Calculated properties

A Si dangling bond (backed by three Si, a centre of the Pb family) near the interface of SiO2 on Si(001) (0.9 Å into the Si from interface 1, total charge 0, reaction: Si-F + H2O → Si-OH + HF) was studied in HISS + transition-state theory with a kT/h prefactor (remark: one path at one site in one model; the products have a lower arrangement; not checked against measurements), where its log10(k_rev/s⁻¹) with zero-point energy correction at 125 °C equals 2.2 and its log10(k_rev/s⁻¹) with zero-point energy correction at 400 °C equals 6.8.